{"compound": "gas-phase dissociation GaMe(hfac) → Ga(hfac) + CH3", "system": "hfac: hexafluoroacetylacetonato", "method": "r2SCAN-D4//ωB97X-D3(BJ)", "remark": "not checked against measurements", "BDE(0 K) [eV]": 1.39}
{"compound": "gas-phase dissociation SnPhCl3 → SnCl3 + Ph", "method": "ωB97M-V//ωB97X-D3(BJ)", "remark": "not checked against measurements", "BDE(0 K) [eV]": 3.29}
{"compound": "unimolecular decomposition of TeOCl(g) to TeCl(g) and O(g)", "method": "B2GP-PLYP-D3(BJ)//ωB97X-D3(BJ)", "remark": "not checked against measurements", "BDE(0 K) [eV]": 3.55}
{"compound": "gas-phase dissociation ZnMePh → ZnPh + CH3", "method": "PBE0-D3(BJ)//ωB97X-D3(BJ)", "remark": "not checked against measurements", "BDE(0 K) [eV]": 3.04}
{"compound": "unimolecular decomposition of AlH2I(g) to AlHI(g) and H(g)", "method": "PBE0-D3(BJ)//ωB97X-D3(BJ)", "remark": "not checked against measurements", "BDE(0 K) [eV]": 3.27}
{"compound": "the gas-phase dissociation AlMe(OH2) → Al(OH2) + CH3", "method": "ωB97M-V//ωB97X-D3(BJ)", "remark": "not checked against measurements; a structure keeps a stray imaginary mode", "BDE(0 K) [eV]": 3.09}
{"compound": "separation of gas-phase Pt(PF3) into neutral Pt and PF3 fragments", "method": "ωB97M-V//ωB97X-D3(BJ)", "remark": "not checked against measurements; unsure, as CCSD(T) disagrees; includes a large, rough spin-orbit shift; a ground state's spin is unsure", "BDE(0 K) [eV]": 2.62}
{"compound": "gas-phase dissociation BMe2(NEtMe) → BMe(NEtMe) + CH3", "method": "r2SCAN-D4//ωB97X-D3(BJ)", "remark": "not checked against measurements", "BDE(0 K) [eV]": 3.97}
{"compound": "the gas-phase dissociation SiF2(SH) → SiF(SH) + F", "method": "ωB97M-V//ωB97X-D3(BJ)", "remark": "not checked against measurements", "BDE(0 K) [eV]": 4.46}
{"compound": "the gas-phase dissociation PH(NMe2) → PH + NMe2", "method": "r2SCAN-D4//ωB97X-D3(BJ)", "remark": "not checked against measurements", "BDE(0 K) [eV]": 2.74}
{"compound": "unimolecular decomposition of NiOBr(g) to NiO(g) and Br(g)", "method": "PBE0-D3(BJ)//ωB97X-D3(BJ)", "remark": "not checked against measurements", "BDE(0 K) [eV]": 3.12}
{"compound": "gas-phase dissociation WCl5(NHMe) → WCl4(NHMe) + Cl", "method": "ωB97M-V//ωB97X-D3(BJ)", "remark": "not checked against measurements", "BDE(0 K) [eV]": 1.81}
{"compound": "ZrCl3 + SiH3 dissociation channel of the isolated Zr(SiH3)Cl3 molecule", "method": "CCSD(T)//ωB97X-D3(BJ)", "remark": "not checked against measurements", "BDE(0 K) [eV]": 2.36}
{"compound": "gas-phase dissociation PCl2(NEt2) → PCl2 + NEt2", "method": "PBE0-D3(BJ)//ωB97X-D3(BJ)", "remark": "not checked against measurements", "BDE(0 K) [eV]": 2.94}
{"compound": "gas-phase dissociation n-C3F7I → n-C3F7 + I", "system": "parent molecule: heptafluoro-1-iodopropane", "method": "ωB97M-V//ωB97X-D3(BJ)", "remark": "not checked against measurements", "BDE(0 K) [eV]": 2.15}
{"compound": "gas-phase dissociation SeH(tBu) → SeH + tBu", "method": "r2SCAN-D4//ωB97X-D3(BJ)", "remark": "not checked against measurements", "BDE(0 K) [eV]": 2.29}
{"compound": "the gas-phase dissociation LaCl3(SMe2) → LaCl3 + Me2S", "method": "ωB97M-V//ωB97X-D3(BJ)", "remark": "not checked against measurements", "BDE(0 K) [eV]": 1.07}
{"compound": "gas-phase dissociation AlMe2(CH2SiMe3) → AlMe(CH2SiMe3) + CH3", "method": "PBE0-D3(BJ)//ωB97X-D3(BJ)", "remark": "not checked against measurements", "BDE(0 K) [eV]": 3.39}
{"compound": "SiF + NH2 dissociation channel of the isolated SiF(NH2) molecule", "method": "r2SCAN-D4//ωB97X-D3(BJ)", "remark": "not checked against measurements", "BDE(0 K) [eV]": 4.47}
{"compound": "unimolecular decomposition of FeH2(CO)2(g) to FeH(CO)2(g) and H(g)", "method": "ωB97M-V//ωB97X-D3(BJ)", "remark": "not checked against measurements; a ground state's spin is unsure", "BDE(0 K) [eV]": 2.49}
{"compound": "gas-phase dissociation BCl2(NMe2) → BCl2 + NMe2", "method": "ωB97M-V//ωB97X-D3(BJ)", "remark": "not checked against measurements", "BDE(0 K) [eV]": 5.42}
{"compound": "separation of gas-phase La(SH) into neutral La and SH fragments", "method": "PBE0-D3(BJ)//ωB97X-D3(BJ)", "remark": "not checked against measurements; an atom's spin-orbit lowering may be too small", "BDE(0 K) [eV]": 3.81}
{"compound": "the gas-phase dissociation AlF(NH2) → Al(NH2) + F", "method": "ωB97M-V//ωB97X-D3(BJ)", "remark": "not checked against measurements", "BDE(0 K) [eV]": 4.73}
{"compound": "the gas-phase dissociation Y(tBu)Cl2 → Y(tBu)Cl + Cl", "method": "ωB97M-V//ωB97X-D3(BJ)", "remark": "not checked against measurements", "BDE(0 K) [eV]": 5.45}